Computed values

rearranged form of amorphous HfO2 with F, then modified (O replaced by 2 F: 3.3 per nm²), recoil ejection of HfF from the surface, E_recoil = 15.31 eV applied to HfF as a whole, directed along the outward surface normal, 1 Hf-O and 5 Hf-F surface bonds, Hf 2.21 Å below the topmost atom, 1.19 nm² cell, 0 K, single trajectory by r2SCAN molecular dynamics (remark: may be off, as the trajectory didn't conserve energy well; a learned potential made the glass) -> angle of its flight from the normal (as the HfF5 comes clear) 7 degrees, kinetic energy of its lateral motion (as the HfF5 comes clear) 0.09 eV, kinetic energy of its rotation and vibration (as the HfF5 comes clear) 0.76 eV, kinetic energy of the slab (as the HfF5 comes clear) 1.48 eV, largest displacement in the slab (as the HfF5 comes clear) 1.05 Å
initially clean asymmetric-dimer Si(100)-p(2×2) with Br added to a coverage of 8.5 × 10¹⁴ atoms/cm², recoil ejection of Br from the surface, outward normal impulse on an outermost bromine atom bound to 1 surface silicon atom, recoil energy 3.668 eV, one trajectory in a 1.18 nm² simulation cell at 0 K by r2SCAN molecular dynamics -> angle of its flight from the normal (as the Br3Si comes clear) 16 degrees, kinetic energy of its lateral motion (as the Br3Si comes clear) 0.03 eV, kinetic energy of its rotation and vibration (as the Br3Si comes clear) 0.40 eV, kinetic energy of the slab (as the Br3Si comes clear) 0.32 eV, largest displacement in the slab (as the Br3Si comes clear) 1.45 Å